Computed values

| compound | system | functional | lowest zone-centre optic mode frequency (negative when imaginary) [cm-1] |
|---|---|---|---|
| cubic mercury difluoride | under uniaxial strain of -1.6% in the [111] direction | DFT (PBEsol) | 186.3 |